Calculated properties

formula; space group; case; method; remark; result; measured
CdGa2Se4; P-42m; -; evGW0@r²SCAN; -; calculated band gap 2.3 eV; CdGa2Se4 (I-4): band gap = 2.43 eV (single crystal, photoelectric measurements)
antiperovskite InTi3N; -; +2% isotropic strain within the (001) plane; DFT (PBEsol); -; volume 15 Å³ per atom; -
orthorhombic Bi6Ca4O13; No. 38; pressure: 20 GPa; HSE06 hybrid DFT; -; volume 14 Å³ per atom; -
Ar; P63/mmc; at 3 GPa; rVV10; doubtful: two programs disagree under rVV10; lowest optical phonon at the zone centre (negative if imaginary) 65.48 cm⁻¹; -
Ag2CdSiTe4; I-42m; on the lattice of Ag2CdGeTe4; r2SCAN meta-GGA; -; calculated band gap 0.6 eV; -
LaScNb2O8; I-4; -; HSE06 hybrid DFT; -; calculated band gap 5.2 eV; -
Sc4PdNi2Cu; R-3m; -; vdW-DF-C09; -; volume 16 Å³ per atom; -
VCrO2; R-3m; -; r2SCAN meta-GGA; "not the ground state; doubtful: it relaxed to a cell whose proportions differ from the given one's by over 8%"; magnetic moment 1.5 μB per atom; -
rhombohedral ZrOHI; No. 166; -; MACE-MPA-0+D3(BJ) (machine-learned potential); -; formation energy -1.8 eV per atom; -
Mg2Zn2S3Se; P3m1; -; PET-OMat-S (machine-learned potential); -; formation energy -1.1 eV per atom; -
HfTaN; Cmmm; -; DFT (PBEsol); -; "density of states within about 0.2 eV of the Fermi level 0.495 states/eV per atom; Drude plasma energy (mean over directions) 4.753 eV; resistivity times mean free path, ρλ (mean over directions) 11.48 10⁻¹⁶ Ω m²"; -
monoclinic Sb2SO6; No. 15; -; AK13; -; calculated band gap 4.1 eV; -
trigonal Pb4SiGe3; No. 156; -2.25% biaxial (10-10) strain at constant perpendicular cell length; SevenNet-0 (machine-learned potential); without LO-TO splitting; highest zone-center phonon 297 cm⁻¹; -
trigonal In3N2As; No. 156; -; r2SCAN meta-GGA; -; lowest optical phonon at the zone centre (negative if imaginary) 27.35 cm⁻¹; -
InGaPAs; P2221; -; r2SCAN meta-GGA; -; formation energy -0.4 eV per atom; -
trigonal LuKSe2; No. 164; -1% isotropic strain within the (10-10) plane; RS-DDH; -; calculated smallest direct gap 3.873 eV; -